DFT results

1. trigonal Cd6Zn2SSe7 (P3m1, no. 156), +4.5% equibiaxial strain in (0001): Stillinger-Weber (force field) volume 27.5 Å³ per atom
2. monoclinic BaGeAs2O8 (C2/m, no. 12), -2% equibiaxial strain in (001): PET-MAD-S 1.6 (machine-learned potential) volume 13.6 Å³ per atom